First-principles data

r2SCAN+rVV10 predicts that a wurtzite Al0.67Sc0.33N(0001) film sandwiched between Ti-terminated TiN(111) electrodes under short-circuit conditions (8 cation planes thick, ordered alloy with zigzag chains of the rarer cation, rock-salt TiN strained to fit the film, single domain, with Si in place of all the outermost cations at its top interface) (remark: not checked against measurements; the electrode is strained by up to 5.6%; an interface reacted) has a ΔE (Pup state minus P_down state) of -1.13 J/m2.
PBEsol with a finer k-mesh on r2SCAN+rVV10 geometries gives a shorted capacitor of polar (Pca21) ZrO2 (001) on Ti-ended TiN(111) and under Mo(110) (8 cation planes thick, rock-salt TiN and bcc Mo strained to fit the film, abrupt single-domain model, polarization counted from cubic fluorite) (remark: not checked against measurements) a ΔE (Pup state minus P_down state) of -0.52 J/m2.
r2SCAN+rVV10 gives an orthorhombic (Pca2_1) ZrO2(001) ferroelectric capacitor with Ti-terminated TiN(111) electrodes at zero bias (8 cation planes thick, rock-salt TiN strained to fit the film, abrupt single-domain model, polarization counted from cubic fluorite, with 1/2 O added for each outermost cation at its top interface) (remark: not checked against measurements) a ΔE (Pup state minus P_down state) of -0.05 J/m2 and a first-order offset voltage applied to the top electrode to make Pup and P_down equally stable of 0.06 V.